r²SCAN run on TiPt5Si (I4/mmm), (114) surface finished: surface energy = 1.96 J/m²